Calculated properties

At the HSE06 hybrid DFT level, the C_{Al}-N_{O} complex in alpha-Al₂O₃ (charge -1, spin 1/2, about C1 symmetry, nucleus: Al with 5 O at 1.76 to 2.08 Å and 1 N at 1.99 Å, 2.96 Å from the atom with the most spin) (remark: this charge is never the stable one; the isotropic part lacks core polarization) shows a smallest-magnitude principal component of A(²⁷Al) of 62.9 MHz, a principal ²⁷Al hyperfine coupling of second-largest magnitude of 63.2 MHz and a largest-magnitude principal value of the ²⁷Al hyperfine tensor of 74.6 MHz.